formula; system; functional; remark; ideal coercive field from the steepest point of the switching energy profile, forward [MV/cm]; theoretical intrinsic coercivity from the steepest slope of the polarization-reversal path, backward [MV/cm]
La–Al co-doped polar o-phase ZrO₂ (Pca2_1) with La on 3.12% and Al on 3.12% of cation sites, compensated by vacancies on 1.56% of O sites; zero external stress, single Zr₃₀LaAlO₆₃ SQS cell, concerted ferroelectric switching by O migration across the cation layers via Pbcm; PBEsol; "the same calculation in r2SCAN+rVV10 missed its lab check; real films switch at far lower fields"; 15.7; 13.2